Simulation summary

crystal	case	functional	length of the Ga–As bond to the leaving group [Å]	absolute value of the imaginary frequency [cm-1]	length of the forming Ga–F bond [Å]	attack angle relative to the bond to the leaving group [degrees]
the first transition state in the aqueous cleavage of the Ga-As bond of Ga(OH)2(H2O)-AsH2 (a cluster model of GaAs) by HF	3 further explicit waters, etchant at 1 mol/L, a path on which the metal first binds the new group; at this point: Ga-F forms	B3LYP-D4/C-PCM	2.419	129	2.384	85